Computed values

formula, case, theory, remark, result
reaction Al(N(CH3)2)* + H* → Al* + HN(CH3)2* on Al/Cu-terminated η2-CuAl(001) (axes b < c < a), -, rev-vdW-DF2, this method puts whole depositions too far uphill, "surface reaction energy ΔE, each adsorbate in its own cell 0.22 eV"
surface reaction CH3C(O)CHC(CH2)O(ads) → CH2C(O)CHC(CH2)O(ads) + H(ads) on ScSi(010) with mixed Sc/Si termination (c < a < b), -, optB88-vdW//rev-vdW-DF2, not checked against measurements, "surface reaction energy ΔE, each adsorbate in its own cell -0.13 eV"
surface reaction N2O(ads) → N2(ads) + O(ads) on Cp-covered Ru(0001) (1.9 Cp nm⁻²), 1.59 nm² of surface per periodic cell, r²SCAN+rVV10//rev-vdW-DF2, not checked against measurements, "surface reaction energy ΔE, each adsorbate in its own cell -2.79 eV"
reaction Cu(CH3CH(CH2)CH3)* → Cu(CH3C(CH2)CH3)* + H* on Al/Cu-terminated θ-CuAl2(101), -, rev-vdW-DF2, this method puts whole depositions too far uphill; a bond is so stretched that an adsorbate may be little more than its pieces, "surface reaction energy ΔE, each adsorbate in its own cell 0.13 eV"
the reaction TiF4* + Si* → TiF3* + SiF* on Si/Ti-terminated C54-TiSi2(131) (axes a < b < c), -, RPBE//rev-vdW-DF2, this method puts whole depositions too far uphill, "surface reaction energy ΔE, each adsorbate in its own cell -0.05 eV"
Langmuir–Hinshelwood step NH* + O* → OH* + N* on Hf/N-terminated HfN(100), -, optB88-vdW//rev-vdW-DF2, not checked against measurements, "surface reaction energy ΔE, each adsorbate in its own cell 0.84 eV"
Al(CH2CHCH2)I2(a) → AlI2(a) + CH2CHCH2(a) at the Al-terminated Ni2Al3(10-11) surface, -, rev-vdW-DF2, this method puts whole depositions too far uphill, "surface reaction energy ΔE, each adsorbate in its own cell -0.06 eV"
the reaction CH3CH2OH* → CH2CH2OH* + H* on Ir(111) precovered with 1.9 (Cp) per nm², 1.61 nm² cell, optB88-vdW//rev-vdW-DF2, not checked against measurements; the layer has a lower arrangement that the search missed, "surface reaction energy ΔE, each adsorbate in its own cell -0.08 eV"
otherwise unpassivated GaN(10-10) surface, "reaction GaCl2* → GaCl* + Cl* (decomposition of an adsorbed fragment; the group's Cl moves to a surface N atom that is two bonds from its site, and its Ga atom bonds to a surface Ga atom that is three or more bonds from its site) at two bonded surface atoms (Ga-H and N-GaCl2), cell cross-section 1.32 nm² parallel to the surface", RPBE//r²SCAN+rVV10, not checked against measurements; the surface rearranged as it relaxed, reaction energy (ΔE_rxn) 2.18 eV; reaction energy for forming the product at the most favorable site found -0.15 eV
Si0.5Ge0.5(100)(2×1) with two H per dimer (one on each atom), "etch step F2(g) → F (on the site's neighbour Si) + F (on the site's own Si), with the surface's Si-Si (the named bond) parted (the first reaction of F2 near the Si-Si back bond of (*GeH)(*Si)2SiH), near the site: one Si that starts bonded to Si at 2.35, Si at 2.36, Si at 2.40 and Ge at 2.41 Å, 1.22 nm² cell", r²SCAN+rVV10, not checked against measurements; one random arrangement of the alloy, reaction energy from separated reactants to product -7.06 eV
amorphous Hf2Si2O5N2, "reaction Hf-N + HCl → Hf-Cl + H-N of one molecule with one Hf-N bond, at one 2.06 Å bond picked for a low product, with the attacked Hf bonded to 5 O and 1 N, and the leaving N to 1 Si and 2 Hf at angles of 100° and 120° to the bond", r²SCAN on r²SCAN+rVV10 geometries, the same calculation in r2SCAN+rVV10 missed its lab check on reaction energies; a learned potential made the glass; other bonds change too; the search is unsure in glasses with a metal; the molecule falls apart with no barrier; the attacked bond doesn't fully break; counted from a lower form of the glass, "Δ_rE relative to the infinitely separated molecule and glass, negative if exoergic -1.10 eV"
conversion of adsorbed CHCCHCHCHCCH and adsorbed oxygen into adsorbed CHCCHCHCHCC and adsorbed OH on Rh(100), -, rev-vdW-DF2, not checked against measurements, "surface reaction energy ΔE, each adsorbate in its own cell 0.21 eV"